Computed values

intermetallic CoTi(110) (Pm3̄m), film thickness 16.6 Å by PBE (remark: doubtful) -> work function 3.97 eV